At the PET-MAD-S 1.6 (machine-learned potential) level, monoclinic SnGe5S2Se4 in No. 12 shows a softest optical mode frequency at q = 0 (negative if unstable) of -76.72 1/cm. At the vdW-DF2 level, monoclinic Al2SSeTe in No. 8 shows a softest optical mode frequency at q = 0 (negative if unstable) of 58.74 1/cm. At the DFT (PBEsol) level, tungsten bronze K2LaNb5O15 ((001) in-plane biaxial strain of -3.6%) shows a softest optical mode frequency at q = 0 (negative if unstable) of -249.0 1/cm, an average high-frequency dielectric constant of 6.033, a directionally averaged long-wavelength refractive index of 2.456 and a Δn (ne − no) of 0.100. According to HSE06 hybrid DFT, hexagonal La2PdNiPb2 in No. 187 has a softest optical mode frequency at q = 0 (negative if unstable) of 25.30 1/cm.